The Si–Ti complex (SiC–TiSi) in 4H-CSi (4H polytype, charge +3, spin 1/2, on the quasi-cubic site of C and the quasi-cubic site of Si, about Cs symmetry, nucleus: Si with 3 C at 1.78 to 1.88 Å and 1 Ti at 2.25 Å, 2.25 Å from the atom with the most spin) was studied in DFT-HSE06 (remark: the ground state is unsure; the isotropic part lacks core polarization), where its ²⁹Si principal hyperfine coupling constant (smallest in magnitude) equals 15.0 MHz, its middle principal silicon-29 HFC value by magnitude equals 15.4 MHz and its ²⁹Si HF tensor principal value A_ii (largest in magnitude) equals 25.3 MHz.